Computed values

CS2 (space group Pbcn), at 0.5 GPa by HSE06+D3 → a 5.889 Å, unit-cell parameter b 7.691 Å, lattice parameter c 7.200 Å, theoretical density 1.550 g cm⁻³, mean NN distance 1.541 Å, shortest C–neighbor distance in the first coordination shell 1.541 Å [experimental value: CS2 (phase not stated) at ambient pressure: density 1.5539 g/cm³ (157.5 K)]
YPd6Sb (space group P4/mmm), +1.2% uniaxial strain along [001] by DFT (r2SCAN) → a 5.686 Å, lattice parameter c 4.146 Å, theoretical density 10.52 g cm⁻³, mean NN distance 2.829 Å, shortest Y–neighbor distance in the first coordination shell 2.843 Å, maximum first-shell Y–neighbour separation r_max 2.901 Å
Sn3Te4 (space group R-3m), (0001) biaxial strain, ε = +1.5% by r²SCAN+rVV10 → a 4.260 Å, lattice parameter c 44.59 Å, theoretical density 6.159 g cm⁻³, mean NN distance 2.956 Å, shortest Te–neighbor distance in the first coordination shell 2.928 Å, maximum first-shell Te–neighbour separation r_max 2.993 Å
Co2NiAg3 (space group P3m1), (0001) biaxial strain, ε = +2% by DFT (PBEsol) → a 2.740 Å, lattice parameter c 12.97 Å, theoretical density 9.853 g cm⁻³, mean NN distance 2.588 Å, shortest Ni–neighbor distance in the first coordination shell 2.377 Å, maximum first-shell Ni–neighbour separation r_max 2.740 Å
NaLaTi2O6 (space group R3) by DFT (PBEsol) → a 5.452 Å, lattice parameter c 13.31 Å, theoretical density 5.139 g cm⁻³, mean NN distance 2.008 Å
Fe2Pt (space group C2/m), at 3 GPa by DFT (PBEsol) → a 8.924 Å, unit-cell parameter b 2.756 Å, lattice parameter c 6.592 Å, theoretical density 13.45 g cm⁻³, mean NN distance 2.481 Å, shortest Fe–neighbor distance in the first coordination shell 2.420 Å
Ta4Mo3Ir (space group Pmmm), +1.6% biaxial strain in the (001) plane by DFT (r2SCAN) → a 3.277 Å, unit-cell parameter b 4.599 Å, lattice parameter c 8.887 Å, theoretical density 14.92 g cm⁻³, mean NN distance 2.750 Å, shortest Ta–neighbor distance in the first coordination shell 2.726 Å
In2GaTeSe2 (space group Cm), [100] axis strained uniaxially by -3% by HSE06+D3 → a 20.42 Å, unit-cell parameter b 4.071 Å, lattice parameter c 9.008 Å, theoretical density 5.394 g cm⁻³, mean NN distance 2.608 Å, shortest Te–neighbor distance in the first coordination shell 2.629 Å